Computed values

alpha-Al$_{2}$O$_{3}$, Mo$_{\mathrm{Al}}$, charge -1, spin 1, about C3 symmetry, nucleus: Al with 6 O at 1.80 to 1.99 Å, 3.49 Å from the atom with the most spin, mean of 3 alike by r2SCAN on HSE06 geometries => quadrupole coupling eQVzz/h of ²⁷Al -4.44 MHz, net spin on the atom (in its Voronoi cell) 0.003 electrons
pristine (111) facet of Al, ordered monolayer of the alkyne C14H26 (R-C≡CH → RCC* + ½ H2, R = dodecyl), surface density 4.15 molecules per nm², 2 in each cell by BEEF-vdW on rev-vdW-DF2 geometries (remark: not checked against measurements; a thicker slab binds a little more weakly) => reaction energy per molecule (from the uncoated surface and the gas, negative if favourable) -1.14 eV
bare Si0.5Ge0.5(100), with buckled dimers (p(2×2)), C atom (in C4H10AlO; bonded to 3 H and Al) of reacted AlMe2(OiPr) (split into C4H10AlO (on Ge and Si) and CH3 (on Si)), coverage 0.82 per nm² by PBEsol ΔSCF on r2SCAN+rVV10 geometries (remark: not checked against measurements; one random arrangement of the alloy; other products may be lower) => core-level C 1s binding-energy shift (relative to C bonded to 3 H and Al in gaseous AlMe2(OiPr)) -0.84 eV
amorphous oxide of Ga and Zn in the atomic ratio 1:5, Ga atom (bonded to 4 O; 2.86 Å from the defect) at an O vacancy holding one H (charge +1; as H on metal; the missing O was bonded to 2 Ga and 1 Zn; nearest metals Ga at 1.7 Å, Zn at 2.0 Å, Ga at 2.9 Å, Zn at 3.1 Å and Ga at 3.4 Å) by LAK on r2SCAN geometries (remark: such values missed their lab check; a learned potential made the glass) => quadrupole coupling C_Q of ⁷¹Ga -18.3 MHz
a shorted capacitor of wurtzite Zn0.67Mg0.33O (0001) between Zr-ended ZrB2(0001) electrodes, 8 cation planes thick, ordered alloy with zigzag chains of the rarer cation, AlB2-type ZrB2 strained to fit the film, single domain by PBEsol on r2SCAN+rVV10 geometries (remark: the same calculation in HSE06 missed its lab check; an interface reacted; sensitive to the k-mesh; carriers spilled into the film in r2SCAN+rVV10, so barriers and fields reflect a pinned band edge, not the interface) => electron barrier (interface that the polarization points away from) -0.81 eV, electron barrier (interface that the polarization points toward) -0.11 eV, hole barrier (interface that the polarization points away from) 2.41 eV, hole barrier (interface that the polarization points toward) 1.71 eV
gaseous Fe(CO)3(OH2), name: aquatricarbonyliron by G0W0@ωB97X-D3(BJ)//ωB97X-D3(BJ) (remark: not checked against measurements) => binding energy of occupied level 7 (counted from the highest, with levels of like energy grouped) 14.0 eV, binding energy of occupied level 8 (counted from the highest, with levels of like energy grouped) 14.2 eV, binding energy of occupied level 9 (counted from the highest, with levels of like energy grouped) 14.7 eV, binding energy of occupied level 10 (counted from the highest, with levels of like energy grouped) 15.0 eV, binding energy of occupied level 11 (counted from the highest, with levels of like energy grouped) 15.2 eV, binding energy of occupied level 12 (counted from the highest, with levels of like energy grouped) 15.5 eV
the gas-phase reaction NiBr2 + H2 → NiHBr + HBr by CCSD(T)//PBE0-D3(BJ) (remark: not checked against measurements; the saddle lies below the separated products; the program warned about an electronic state; a large T1 diagnostic; oxidative addition wasn't searched) => activation enthalpy at 298 K (one step, from separated reactants) 124.8 kJ/mol
amorphous oxide of Ga and Zn in the atomic ratio 2:1, Zn atom (bonded to 4 O; 3.92 Å from the defect) at interstitial H (charge -1; as a hydroxyl; nearest metals Zn at 2.3 Å, Ga at 2.5 Å, Ga at 3.1 Å, Zn at 3.4 Å and Ga at 3.4 Å) by r²SCAN (remark: not checked against measurements; a learned potential made the glass; metals trap two of the electrons; without the cell's charged background, about 0.2 eV higher per unit of positive charge; with the core hole its sign may differ) => initial-state Zn 1s binding-energy shift (relative to its element's mean in the defect-free film) -0.80 eV, initial-state Zn 1s binding-energy shift (relative to the same atom without the defect) 0.07 eV
Ge, Zn$_{\mathrm{i}}$, at the measured lattice, charge +1, spin 1/2, about Td symmetry, nucleus: Ge with 4 Ge at 2.44 to 2.45 Å, 10.11 Å from the atom with the most spin, mean of 12 alike by HSE06 (remark: probably depends on the cell's size; the isotropic part lacks core polarization) => principal ⁷³Ge hyperfine value (smallest in size) -2.55 MHz, principal ⁷³Ge hyperfine value (middle in size) -2.61 MHz, principal ⁷³Ge hyperfine value (largest in size) -2.94 MHz
monoclinic HfO$_{2}$, Al$_{\mathrm{Hf}}$–W$_{\mathrm{Hf}}$, charge -2, spin 3/2, about C1 symmetry, nucleus: O with 3 Hf at 2.14 to 2.27 Å and 1 W at 2.20 Å, 2.2 Å from the atom with the most spin by DD-PBE0 on HSE06 geometries => isotropic ¹⁷O hyperfine coupling a -2.48 MHz, axial ¹⁷O hyperfine coupling b (A∥ = a + 2b) 1.70 MHz, quadrupole coupling eQVzz/h of ¹⁷O -1.08 MHz, net spin on the atom (in its Voronoi cell) 0.087 electrons
HF-induced Ge–H bond breaking in the SiGe model cluster Ge(GeH$_{3}$)(SiH$_{3}$)$_{2}$–H in water, 3 additional explicit water molecules, 1 M etchant, direct pathway without adduct formation by LC-ωPBE-D3(BJ)/SMD//B3LYP-D4 (remark: this method missed its lab check; ωB97M-V's barriers for Ge and SiGe are far above those from measured etch rates) => Gibbs energy barrier at 25 °C (largest rise from the reactants or any minimum reached first) 151.8 kJ/mol, log10 of the Eyring rate per bond in s⁻¹ (25 °C, 1 mol/L of etchant) -13.8
a-SiO$_{2}$/a-InGaZnO$_{4}$ stack, O atom (bonded to 2 Zn at 1.98 to 2.00 Å and 2 In at 2.19 Å; 2.7 Å from the defect's centre; 6.4 Å into the amorphous InGaZnO4 from the interface) at interstitial O (charge -2; 4.4 Å into the amorphous InGaZnO4 from the interface) in a stack by HSE06 ΔSCF (remark: atoms' shifts narrowly missed their lab check; one small model of the interface; atoms move off their sites; not converged with the cell's size) => core-level O 1s binding-energy shift (relative to the same atom without the defect) -0.53 eV
a 4-atom Co cluster on bare monoclinic ZrO2(-111), lowest form found, unreacted with the surface by r2SCAN+rVV10 (remark: this method missed its lab check; rests on an intact structure that is metastable against reacting with the surface) => binding energy per atom against isolated adatoms (positive if bound) 1.01 eV, energy to detach one atom as an isolated adatom 1.29 eV
bilayer of H-MoSTe (Te-Mo-S from the bottom) on H-MoSTe (S-Mo-Te from the bottom) with its upper layer shifted 7/12 of the cell's long diagonal from AbA AcA stacking, sites lettered from the bottom, anions in capitals, AbA BaB is at 1/3 by r2SCAN+rVV10 (remark: not checked against measurements) => energy relative to AbA BaB stacking 40.68 meV per unit cell, interlayer spacing between the facing atomic planes 3.901 Å
HfZrO$_{4}$ (#7), Mg$_{\mathrm{Hf}}$–Ta$_{\mathrm{Hf}}$, polar orthorhombic phase, Hf and Zr in alternate (001) planes, charge -2, spin 1/2, about C1 symmetry, nucleus: Zr with 7 O at 2.04 to 2.27 Å, 3.41 Å from the atom with the most spin by HSE06 (remark: hardly checked against measurements for such a metal; the isotropic part lacks core polarization) => axial ⁹¹Zr hyperfine coupling b (A∥ = a + 2b) -0.55 MHz
aqueous oxidation of the Si(OH)F-Si back bond at an edge site of an H-capped Si10 cluster modelling silicon (100), by H$_{2}$O$_{2}$ with HCl, extra explicit H2O: 3, etchant: 1 M and preassociated, oxidation: multistep by ωB97M-V/SMD//B3LYP-D4 (remark: this method missed its lab check) => gas-phase electronic part of the Gibbs energy barrier at 25 °C 14.9 kJ/mol, continuum solvation part of the Gibbs energy barrier at 25 °C 7.6 kJ/mol, zero-point part of the Gibbs energy barrier at 25 °C -3.8 kJ/mol, thermal enthalpy part of the Gibbs energy barrier at 25 °C 3.5 kJ/mol, entropic (-TΔS) part of the Gibbs energy barrier at 25 °C 48.1 kJ/mol